First-principles data

When In0.875Al0.125As0.1875P0.8125/In0.6875Al0.3125As on InP(110) is calculated with HSE06 with spin–orbit coupling, the conduction band step from In₀.₈₇₅Al₀.₁₂₅As₀.₁₈₇₅P₀.₈₁₂₅ to In₀.₆₈₇₅Al₀.₃₁₂₅As is -0.0492 eV, the valence band step from In₀.₆₈₇₅Al₀.₃₁₂₅As to In₀.₈₇₅Al₀.₁₂₅As₀.₁₈₇₅P₀.₈₁₂₅ is -0.323 eV, the calculated band gap Eg of In₀.₈₇₅Al₀.₁₂₅As₀.₁₈₇₅P₀.₈₁₂₅ is 1.40 eV and the calculated band gap Eg of In₀.₆₈₇₅Al₀.₃₁₂₅As is 1.02 eV. We ran HSE06 with spin–orbit coupling on an AlₓGa₁₋ₓN (x = 0.1875)/InₓGa₁₋ₓN (x = 0.125) heterostructure, pseudomorphic on Al₀.₁₈₇₅Ga₀.₈₁₂₅N(101̄0) and found that its conduction band step from Al₀.₁₈₇₅Ga₀.₈₁₂₅N to In₀.₁₂₅Ga₀.₈₇₅N is -0.507 eV, its calculated band gap Eg of Al₀.₁₈₇₅Ga₀.₈₁₂₅N is 3.62 eV and its calculated band gap Eg of In₀.₁₂₅Ga₀.₈₇₅N is 2.83 eV.